Within r²SCAN, a Ga atom (bonded to 4 O at 1.83 to 1.92 Å) in amorphous In-Ga-Zn oxide (In:Ga:Zn = 1:4:1) (defect-free, quenched sample 2) (remark: such values missed their lab check; a learned potential made the glass; the sign means little, as η is near 1) is found to have a NQCC C_Q for Ga-71 of -20.4 MHz and a quadrupolar asymmetry of 0.94.
Within ωB97X-D3(BJ), gaseous Cu(HCOO)(acac) (acac: acetylacetonate) is found to have a μ_tot of 3.38 D.
An In atom (bonded to 4 O at 2.08 to 2.16 Å and 1 F at 2.30 Å; bonded to the added F; 0.6 Å into the amorphous Al2O3 from the interface) at an O vacancy with added F (charge +1; 2.3 Å into the amorphous Al2O3 from the interface) in a stack of amorphous Al2O3 on an amorphous InGaZnO4 substrate was studied in HSE06 (remark: one small model of the interface), where its IAO partial charge on In in the ground state equals 1.33 e.
polar orthorhombic Hf0.5Zr0.5O2 (space group 29) with cation-site Sm at 6.25% and compensating O vacancies on 1.56% of the O sublattice (zero external stress, single Hf15Zr15Sm2O63 SQS cell, concerted ferroelectric switching by O migration across the cation layers via Pbcm) was studied in HSE06 on r2SCAN+rVV10 geometries (remark: not checked against measurements), where its ferroelectric switching barrier equals 169.0 meV per formula unit.
gaseous Cu(hfac)(SMe2) (hfac: hexafluoroacetylacetonato) was studied in PBE0-D3(BJ), where its shortest Cu-O distance, centre to ligand equals 1.959 Å, its largest Cu-O separation between central Cu and a ligand O equals 1.981 Å, its d_Cu-S (central atom-ligand bond) equals 2.129 Å, its q_IAO of the central Cu equals 0.64 e and its QTAIM charge on the central Cu equals 0.64 e.
Within r²SCAN, Sc on a lattice site (ScMo) in body-centered cubic molybdenum (remark: the same calculation in PBEsol missed its lab check) is found to have an elastic dipole P, with Pij = P δij (positive for expansion of the host) of 4.9 eV.
Within scalar-relativistic ωB97M-V, an isolated neutral W–Pb atom pair (state: lowest found, energy reference: free atoms) (remark: not checked against measurements; lacks spin-orbit coupling, which matters here) is found to have a V(r = 1.2 Å) of 146.8 eV, a V(r = 1.3 Å) of 97.47 eV, a V(r = 1.4 Å) of 64.87 eV, a V(r = 1.5 Å) of 42.74 eV, a V(r = 1.6 Å) of 27.97 eV and a V(r = 1.8 Å) of 11.44 eV.
Within HSE06, N on O's site in bixbyite In2O3 (Ia-3) (in its lowest form at each charge) (remark: not checked against measurements) is found to have a V_rel (q = +2, EF = VBM) of 6.9 Å^3 and a trace of the relaxation volume tensor for q = +2, EF at the CBM of 18.8 Å^3.
AlH(CH3)2 adsorbed on the Al/Ni termination of NiAl(110) was studied in optB88-vdW//rev-vdW-DF2 (remark: the same calculation in rev-vdW-DF2 missed its lab check on binding energies), where its adsorption free energy in the harmonic approximation at 200 °C and 10 Pa equals -0.44 eV, its adsorption free energy in the harmonic approximation at 300 °C and 10 Pa equals -0.19 eV and its adsorption free energy in the harmonic approximation at 400 °C and 10 Pa equals 0.07 eV.
Within r2SCAN ΔSCF on r2SCAN+rVV10 geometries, a Si atom (in ClSi; bonded to Cl, and to Ni and 2 Si of the surface) of reacted SiCl2 (split into ClSi (on Ni and Si) and Cl (on Si)) on clean NiSi(010) surface (indexed in Pnma with b as the shortest axis) (surface coverage 0.89 nm⁻²) (remark: its lab check passed, but had no case like this; the thin slab distorts; the surface is metastable, as it has a lower form; other products may be lower) is found to have a BE(Si 2p3/2) relative to the Fermi edge with single-line experimental calibration of 99.75 eV, a binding energy offset of the silicon 2p3/2 photoemission peak from the substrate's own peak of 0.18 eV, a Si 2p3/2 CLS in the initial-state approximation, relative to the substrate peak of 0.21 eV and a core-hole screening contribution to the Si 2p3/2 BE shift relative to the substrate signal of -0.03 eV.
Within r2SCAN ΔSCF, the O atom (of those within 4 Å) whose 1s level changes most at an O vacancy (charge 0) in low-density amorphous InGaZnO4 (5.53 g/cm³) (remark: not checked against measurements; a learned potential made the glass; some sites may ionize in a larger cell; some sites include a lasting rearrangement of the glass) is found to have a mean O 1s core-level binding-energy shift over 31 sites (relative to the O mean in the defect-free film) of -0.10 eV, a lowest O 1s core-level shift among 31 sites, relative to the mean O 1s binding energy of the defect-free film of -1.12 eV, an O 1s binding energy minus its mean over O atoms in the defect-free film, highest of 31 sites of 1.25 eV, a 1σ width of the O 1s core-level shift (CLS) distribution for 31 sites of 0.56 eV, a ΔBE(O 1s) vs. the defect-free film's O mean, avg. of the 5 sites bonded to 2 Ga + 1 Zn of 0.14 eV and a ΔBE(O 1s) vs. the defect-free film's O mean, avg. of the 4 sites bonded to 2 In + 1 Ga of -0.32 eV.
An ordered monolayer of the phosphonic acid C11H25O4P (R-PO(OH)2 → RPO3H* + H*, R = 11-hydroxyundecyl, H* on a surface anion) on bare α-Al2O3(0001) was studied in BEEF-vdW on rev-vdW-DF2 geometries (remark: not checked against measurements; a small difference, which magnifies errors; at one density or more, protons moved, so the layer isn't quite the equation's product; at one density or more, includes a rearrangement of the surface), where its energy change per molecule added on taking the packing density from 2.56 to 3.41 per nm² (negative if energy is released) equals -2.1 eV and its energy change per molecule added on taking the packing density from 3.41 to 5.11 per nm² (negative if energy is released) equals -2.1 eV.
Within rev-vdW-DF2, γ-TiAl(110) (Al-terminated) with an atomic N adlayer (supercell area of 1.37 nm²) (remark: the surface itself rearranges; lies above a mixture of thinner and denser layers in rev-vdW-DF2) is found to have a φ (coverage 6.6 nm⁻²) of 3.99 eV and a φ (coverage 8.8 nm⁻²) of 4.06 eV.
gas-phase negative ion formation via e⁻ + SiH2FI → SiHFI⁻ + H was studied in r2SCAN-D4//ωB97X-D3(BJ) (remark: not checked against measurements), where its 0 K thermochemical threshold energy equals 1.49 eV.
isolated hafnium adatom on an unsupported 2H-WSe2 monolayer was studied in dielectric-dependent range-separated hybrid r2SCAN (remark: such values missed their lab check), where its charge-state transition level (2+/1+) referenced to the VBM equals -0.17 eV, its charge-state transition level (2+/1+) under the CBM equals 2.75 eV and its ε(+2/+1) − E_vac equals -5.94 eV.
Within r²SCAN, decohesion at a (0001) layer of interstitial carbon atoms in ruthenium (P63/mmc, hexagonal) (C at the cleaved surface after relaxation, C areal density 3.95 nm⁻², i.e. 1 per 4 in-plane primitive cells, uncharged cell, interlayer spacing 2.13 Å at the cut) is found to have a Bader charge on C of -0.63 e, a shortest C-Ru interatomic distance of 1.922 Å and a vertical position of C with respect to the outermost host atom (positive outward) of 1.00 Å.
A free-standing 0.76 nm diameter [110] nanowire of Cu (Fm-3m) (10 atoms per repeat, 300 K, current along the wire) was studied in PBEsol on rescaled r2SCAN geometries (remark: not checked against measurements), where its ballistic Landauer conductance at μ − EF = -0.2 eV equals 7.96 G₀, its ballistic Landauer conductance at μ − EF = -0.1 eV equals 8.00 G₀, its ballistic Landauer conductance at μ − EF = +0.1 eV equals 7.99 G₀ and its ballistic Landauer conductance at μ − EF = +0.2 eV equals 7.85 G₀.
Within HSE06 ΔSCF on r2SCAN+rVV10 geometries, a surface Cu atom (bonded to O; 2.8 Å below the adsorbate-free surface's top heavy atom) beside the adsorbed product of the step HfCl4 → HfCl3* + Cl* on bare Cu2O (111) substrate (surface coverage 0.81 nm⁻²) (remark: its lab check passed, but had no case like this; another termination may be more stable; the surface is metastable, as it has a lower form; the product may have lower forms; less sure, as electrons probably drifted into a level that the hole pulls down; less sure for a transition metal in a compound) is found to have a binding energy offset of the copper 2p3/2 photoemission peak from the substrate's own peak of 0.25 eV.
Within ωB97M-V without VV10//ωB97X-D3(BJ), gaseous AlMe2(dmp) (name: (3-dimethylaminopropyl)dimethylaluminium) (remark: not checked against measurements) is found to have a mean electronic polarisability at zero frequency of 17.8 Å^3.
MeCHO adsorbed on Si(100)-(2×1), with one OH and one H on each dimer, and every OH on the same side of the row (intact molecule, surface coverage 0.85 nm^-2) was studied in r2SCAN+rVV10 (remark: at best metastable, as a reacted form is lower in r2SCAN+rVV10), where its deformation energy of the substrate equals 0.08 eV, its adsorbate distortion energy equals 0.01 eV, its interaction energy of adsorbate and substrate frozen in their adsorbed geometries equals -0.69 eV and its change in nonlocal dispersion energy on adsorption equals -0.17 eV.
Ti replacing Hf complexed with N replacing O (TiHf–NO) in baddeleyite-type hafnium oxide (q = +3, 3-coordinate O site, point group C1) was studied in PBEsol at r2SCAN's lattice (remark: the structure may be metastable in r2SCAN), where its mean N–O distance (defect N to 2 O neighbours) equals 1.438 Å.
Within scalar-relativistic PBE0, an isolated neutral Cu–Rh atom pair (state: lowest found, energy reference: free atoms) (remark: not checked against measurements) is found to have a V(r = 2.2 Å) of -1.751 eV.
Within r²SCAN, the F–vacancy complex in titanium (P63/mmc, hexagonal) (remark: not checked against measurements) is found to have a log₁₀(N_vac/N_host) for a trapped F fraction of 0.5 at T = 100 °C of -9.4, a log₁₀(N_vac/N_host) for a trapped F fraction of 0.5 at T = 400 °C of -5.6 and a log₁₀(N_vac/N_host) for a trapped F fraction of 0.5 at T = 800 °C of -3.8.
wurtzite Al0.67Sc0.33N with Zn on 8.33% of the cation sites and Ti on 8.33% of the cation sites (stress-free, one quasi-random Al24Sc16Ti4Zn4N48 cell, single domain) was studied in GGA-PBEsol (remark: the same calculation in r2SCAN+rVV10 missed its lab check; functionals disagree widely), where its d33,f (clamped film, along c) equals 26.47 pm/V.
Within PBEsol on rescaled r2SCAN geometries, fluorine trapped by the gold vacancy in purple plague (Fm-3m, cubic) (F neighboring 2 Al, incl. Au vacancy formation, μ_F from HF with H2 as product, μ_Au from pure Au) (remark: not checked against measurements) is found to have an E_sol (no ZPE) of 2.21 eV and a ZPE-corrected solution energy (ZPE from r2SCAN) of 2.15 eV.
the gas-phase electron-impact dissociative ionization e + ReCl4 → ReCl3⁺ + Cl + 2e was studied in CCSD(T)//ωB97X-D3(BJ) (remark: not checked against measurements), where its 0 K thermochemical threshold energy equals 11.43 eV.
Within r2SCAN+rVV10, an isolated slab with 2 metal-atom layers built from bulk ferroelectric Pca21 Hf0.5Zr0.5O2 in the (001) orientation (Ps along c, interleaved Hf and Zr atomic layers, H⁺(ads) on the negative surface and OH⁻(ads) on the positive, 1 each per 26 Å² cell) (remark: not checked against measurements; it may have no barrier to the lower form; only metastable) is found to have a mean cation–anion bond length in cation layer 1 (numbered from the positively polarized face) of 2.081 Å and a mean cation–anion bond length in cation layer 2 (numbered from the positively polarized face) of 2.094 Å.
Within rev-vdW-DF2 on r2SCAN+rVV10 geometries, the reaction B-O + H2 → B-H + H-O of one molecule with one B-O bond in borophosphosilicate glass with three B and two P to 14 Si (modelled as Si28B6P4O75) (at one 1.35 Å bond picked as typical, with the attacked B bonded to 3 O, and the leaving O to 1 B and 1 Si at an angle of 149° to the bond) (remark: the same calculation in r2SCAN+rVV10 missed its lab check on reaction energies; the glass is a bond-switching model; the attacked bond doesn't fully break) is found to have a reaction energy relative to the gas-phase molecule and the pristine glass (negative = exothermic) of 0.72 eV.
Within ωB97M-V//ωB97X-D3(BJ), gaseous OF (name: oxygen monofluoride) is found to have a positive-ion energy change on relaxing from the neutral's geometry of -0.35 eV and an energy change of the anion on relaxation from the neutral geometry of -0.41 eV.
Within r2SCAN with half a core hole, an O atom (neighbours Zn at 2.00 Å (which has 5 O), In at 2.03 Å (5 O), In at 2.05 Å (4 O); 2.31 Å from the defect) at an O vacancy (charge +2; the missing O was bonded to 2 In and 2 Zn; nearest metals In at 2.1 Å, Zn at 2.6 Å, Zn at 2.6 Å, In at 2.7 Å and Zn at 3.2 Å) in amorphous InZnO_x (In/Zn = 1/3) (broadening of 1 eV, energy axis shifted so the ZnO peak matches experiment) (remark: such values missed their lab check; a learned potential made the glass; includes a lasting rearrangement of the glass) is found to have a photon energy at which the O K-edge absorption cross section first reaches 0.25 Mb of 530.68 eV, a center of gravity of the O K-edge absorption from 528 to 548 eV of 538.50 eV, an energy position of peak 1 of 4 in the O K-edge X-ray absorption near-edge structure of 532.8 eV, a hν at the 2nd of 4 O K-edge absorption maxima of 535.1 eV, an oxygen K-edge NEXAFS peak position (3rd peak out of 4) of 538.8 eV and an energy position of peak 4 of 4 in the O K-edge X-ray absorption near-edge structure of 546.8 eV.
Within r2SCAN+rVV10, (0001)-oriented wurtzite-type AlN between Ru(0001) electrodes at zero bias (10 cation planes thick, hcp Ru strained to fit the film, abrupt single-domain model, planes counted from the interface that the polarization points away from) (remark: not checked against measurements) is found to have an average cation Bader charge in cation layer 1 of 2.39 e, an average cation Bader charge in cation layer 2 of 2.40 e, an average cation Bader charge in cation layer 3 of 2.40 e, an average cation Bader charge in cation layer 4 of 2.40 e, an average cation Bader charge in cation layer 5 of 2.40 e and an average cation Bader charge in cation layer 6 of 2.40 e.
Within ωB97M-V//PBE0-D3(BJ), the gas-phase reaction [Mo(NMe2)5]2 → 2 Mo(NMe2)5 (remark: not checked against measurements; a ground state's spin is unsure; the dimer is a loose pair) is found to have a ΔH_298K of dissociation of 37.7 kJ/mol, a Gibbs free energy of reaction at 298 K and 1 bar of -22 kJ/mol, a Gibbs free energy of reaction at 500 K and 1 bar of -66 kJ/mol and a Gibbs free energy of reaction at 700 K and 1 bar of -111 kJ/mol.